Calculated properties

Crystal & Space group & Method & Density [g/cm³] & Energy relative to competing phases [meV atom⁻¹] & Cohesive energy per atom [eV atom⁻¹] & D(E_F) [per eV per atom] \\
\hline
Ti6MnGe & R3m & r²SCAN & 5.39 & 120 & 4.56 & 0.38 \\